{"compound": "CdZn2Sn3N6", "space_group": "P31m", "method": "r2SCAN+rVV10", "formation energy [eV/atom]": 0.03}
{"compound": "In8Ge7O24(CO4)", "space_group": "Cm", "system": "no spin", "method": "r2SCAN meta-GGA", "formation energy [eV/atom]": -1.76}
{"compound": "orthorhombic CaVO3", "space_group": "Pnma", "method": "r2SCAN+U", "formation energy [eV/atom]": -2.94}
{"compound": "NaSr9V6O25", "space_group": "P3", "method": "r2SCAN+U", "formation energy [eV/atom]": -2.95}